## α-cristobalite SiO2(101) with 4.9 single silanols per nm², O atom (in C2H6ClO3Si; bonded to O and C; accepting an H bond from O) of the adsorbed product of the step O-SiMe2Cl* + O3 → O-SiMeCl(OOOMe)* (earlier: SiMe2Cl2 binds at O-H and loses Cl as HCl), coverage 0.61 per nm²
r²SCAN ΔSCF on r²SCAN+rVV10 geometries results
remark: not checked against measurements; the product may have lower forms
O 1s core-level shift in the initial-state approximation (referenced to O bonded to O in gas-phase O3): -0.24 eV

## rupture of the Mo–N bond of MoO2(OH)-NHMoO2OH (a molecular model of the oxidised surface of molybdenum nitride) by the HF2⁻ anion in water, explicit solvation by 3 further H2O, 1 mol dm⁻³ etchant, mechanism in which the metal first coordinates the new ligand
r²SCAN-D4/SMD//B3LYP-D4 results
remark: this method missed its lab check; includes the metal's uptake of water; the metal may hold too few waters; forms with a further bridge, which can be much lower, were left out
Gibbs free energy of association of the separated reactants into the reactant complex at 25 °C: -39.7 kJ/mol
free energy of the Mo–F bond-forming transition state TS1 relative to the isolated reactants at 25 °C: -16.0 kJ/mol
intermediate free energy referenced to the free reactants (bond not yet broken, entering group other than water bonded to the metal, 25 °C): -45.9 kJ/mol
ΔG(isolated reactants → transition state 2) for cleavage of the Mo–N bond at 25 °C: -43.5 kJ/mol
Gibbs energy ΔG of the post-reactive complex relative to the reactants at infinite separation (25 °C): -122.8 kJ/mol